We ran r²SCAN+rVV10 on RbTl2ZnBr5 [I4/mcm, no. 140] and found that its field gradient Vzz (Zn) is -1.18 ×10²¹ V/m², its field gradient's asymmetry (Zn) is 0.00, its quadrupole coupling size (Zn) is 3.48 MHz and its highest NQR line (Zn) is 1.04 MHz.

When Rb2Ag2PuTe4 [C2/m, no. 12] is calculated with r²SCAN+rVV10, the field gradient Vzz (Rb) is -1.40 ×10²¹ V/m², the field gradient's asymmetry (Rb) is 0.03, the quadrupole coupling size (Rb) is 4.53 MHz, the highest NQR line (Rb) is 2.26 MHz, the field gradient Vzz (Ag) is -0.47 ×10²¹ V/m² and the field gradient's asymmetry (Ag) is 0.97.